DFT results

KAu3SnSi2Te6 (R3); r2SCAN+rVV10; mass density: 6.24 g/cm3; decomposition energy ΔEd (compound minus competing phases): 90 meV per atom; cohesive energy Ec: 3.30 eV/atom
La3IrO (Pnma); r2SCAN; mass density: 8.60 g/cm3; decomposition energy ΔEd (compound minus competing phases): 17 meV per atom; cohesive energy Ec: 5.99 eV/atom; DOS at EF: 0.70 per eV per atom